Calculated properties

## MgCd (Pmma)
r²SCAN+rVV10 results
net magnetic moment μ: 0.0 μ_B/atom

## MgVF5 (C2/c)
r2SCAN results
remark: the magnetic order is undecided
net magnetic moment μ: 0.3 μ_B/atom

## KNa2GdBr6 (R3)
r²SCAN+rVV10 results
remark: the magnetic order is undecided
net magnetic moment μ: 0.7 μ_B/atom

## Ca<sub>16</sub>Zr<sub>9</sub>Ta<sub>7</sub>O<sub>41</sub>N<sub>7</sub> (P1)
r2SCAN results
net magnetic moment μ: 0.0 μ_B/atom

## HfNb<sub>3</sub>C<sub>4</sub> (C2/m)
r2SCAN results
net magnetic moment μ: 0.0 μ_B/atom

## CaHgZn<sub>2</sub>O<sub>4</sub> (I-42m)
r2SCAN results
net magnetic moment μ: 0.0 μ_B/atom

## β-TeO<sub>3</sub>
r2SCAN results
net magnetic moment μ: 0.0 μ_B/atom

## tetragonal NaTaO3 (P4/mbm)
r²SCAN+rVV10 results
net magnetic moment μ: 0.0 μ_B/atom

## 1T-TiTe2 (P-3m1)
vdW-DF-cx results
net magnetic moment μ: 0.0 μ_B/atom

## LuAuSn (F-43m)
r2SCAN results
net magnetic moment μ: 0.0 μ_B/atom

## Ta4N5 (I4/m)
LDA results
net magnetic moment μ: 0.0 μ_B/atom

## PbGeS<sub>2</sub> (Pmc2<sub>1</sub>)
r²SCAN+rVV10 results
net magnetic moment μ: 0.0 μ_B/atom

## Al<sub>2</sub>Si<sub>2</sub>O<sub>7</sub> (P2<sub>1</sub>/c)
r2SCAN results
net magnetic moment μ: 0.0 μ_B/atom

## Fe7Ti5O18 (P1)
r²SCAN+U+rVV10 results
net magnetic moment μ: 0.1 μ_B/atom

## K<sub>2</sub>HgSe<sub>2</sub> (I4/mmm)
HSE06 results
net magnetic moment μ: 0.0 μ_B/atom

## La<sub>2</sub>CoGaO<sub>6</sub> (R-3)
r2SCAN results
net magnetic moment μ: 0.0 μ_B/atom

## hexagonal perovskite Ba<sub>5</sub>Nb<sub>4</sub>O<sub>15</sub>
HSE06 results
net magnetic moment μ: 0.0 μ_B/atom

## V3CAs (Cmcm)
r2SCAN results
net magnetic moment μ: 0.0 μ_B/atom

## Li<sub>3</sub>Ni<sub>4</sub>TiO<sub>8</sub> (C2/m)
r2SCAN results
net magnetic moment μ: 0.2 μ_B/atom

## DyPaO4 (P4/mmm)
r2SCAN results
remark: 4f moments left out
net magnetic moment μ: 0.0 μ_B/atom

## Hg2NiTeO6 (R-3)
r²SCAN+U results
net magnetic moment μ: 0.0 μ_B/atom

## CdI2-type GeS<sub>2</sub>
HSE06+D3 results
net magnetic moment μ: 0.0 μ_B/atom

## P2S3 (Pnma)
HSE06+D3 results
net magnetic moment μ: 0.0 μ_B/atom

## Fe<sub>13</sub>Zn<sub>3</sub> (Pm-3m)
r2SCAN results
net magnetic moment μ: 2.1 μ_B/atom